Computed values

Sc3Pt2Ga3 (space group P-62m) by GGA-PBEsol (remark: without LO-TO splitting) → highest-frequency Γ mode without LO–TO splitting 282 cm-1
GaInNSb(1 0 0) surface (space group Pmn2_1), 11.5 Å thick film by GGA-PBEsol → specific surface energy 0.3 J/m^2
2H-MoTe2 (space group P6_3/mmc), vanadium-for-molybdenum substitution, 1/8 substitution by SCAN+rVV10 (remark: doubtful: it includes the strain energy of another functional's geometry) → energy of substitution 0.1 eV
CaKRbH4(1 0 0) surface (space group I4mm), 8.8 Å thick film by DFT-LDA → ionization potential (IP) 4.1 eV
CrV2Ti (space group P4/mmm) by GGA-PBEsol → DOS near E_F (about ±0.4 eV) 1.409 states/eV per atom
NaCl-type ThC, O_C defect, 1/16 substitution by r2SCAN meta-GGA (remark: doubtful) → energy of substitution -5.9 eV
In2Ga2BAs5 (space group I-4m2), (100) surface, 7.9 Å film by r2SCAN+D3(BJ) → specific surface energy 0.7 J/m^2
Ca4GeTe4S (space group I4) by r2SCAN meta-GGA → photon energy at which the absorption coefficient reaches 10 μm⁻¹ 2.766 eV, 589 nm reflectivity 26.83 %, n at 589 nm 3.149, k at 589 nm 0.002, n at 193 nm 1.730, k at 193 nm 1.939